First-principles data

Within the RPA on formation and cohesion (on r2SCAN's orbitals), Al5As3S3 (Pmm2) is found to have a cohesive energy in the random-phase approximation of 3.92 eV atom⁻¹.

Within the RPA on formation and cohesion (on r2SCAN's orbitals), SrAs2O6 (P-31m) is found to have a cohesive energy in the random-phase approximation of 4.49 eV atom⁻¹.

Within the RPA on formation and cohesion (on r2SCAN's orbitals), CdAu4Pd4 (I4/mmm) is found to have a cohesive energy in the random-phase approximation of 3.36 eV atom⁻¹ and a formation energy E_f at the RPA level of -0.20 eV atom⁻¹.

Within the RPA on formation and cohesion (on r2SCAN's orbitals), NaBa2N (R3m) is found to have a cohesive energy in the random-phase approximation of 2.70 eV atom⁻¹ and a formation energy E_f at the RPA level of -0.36 eV atom⁻¹.

Within the RPA on formation and cohesion (on r2SCAN's orbitals), Sb2TeSe2 (R3m) is found to have a cohesive energy in the random-phase approximation of 2.70 eV atom⁻¹ and a formation energy E_f at the RPA level of -0.21 eV atom⁻¹.

Within the RPA on formation and cohesion (on r2SCAN's orbitals), SnBe2GeP4 (I-4) is found to have a cohesive energy in the random-phase approximation of 3.73 eV atom⁻¹.

Within the RPA on formation and cohesion (on r2SCAN's orbitals), SnCu4Ca (F-43m) is found to have a cohesive energy in the random-phase approximation of 3.23 eV atom⁻¹.

AlSbO4 (Cmmm) was studied in the RPA on formation and cohesion (on r2SCAN's orbitals), where its cohesive energy in the random-phase approximation equals 4.99 eV atom⁻¹ and its formation energy E_f at the RPA level equals -2.36 eV atom⁻¹.

Within the RPA on formation and cohesion (on r2SCAN's orbitals), Al5Ti2Sc (I4/mmm) is found to have a cohesive energy in the random-phase approximation of 4.10 eV atom⁻¹.

Within the RPA on formation and cohesion (on r2SCAN's orbitals), rock-salt SrTe is found to have a cohesive energy in the random-phase approximation of 3.90 eV atom⁻¹ and a formation energy E_f at the RPA level of -2.02 eV atom⁻¹. In the lab, it shows a cohesive energy of 165 kcal/mol, or 3.58 eV per atom.

rock-salt BaSe was studied in the RPA on formation and cohesion (on r2SCAN's orbitals), where its cohesive energy in the random-phase approximation equals 4.46 eV atom⁻¹ and its formation energy E_f at the RPA level equals -2.38 eV atom⁻¹. Experimentally, it has a cohesive energy of 800 kJ/mol (heats of formation) and a formation enthalpy of -364 kJ/mol (cubic).

Be2PN3 (Cmc2_1) was studied in the RPA on formation and cohesion (on r2SCAN's orbitals), where its cohesive energy in the random-phase approximation equals 5.12 eV atom⁻¹ and its formation energy E_f at the RPA level equals -1.11 eV atom⁻¹.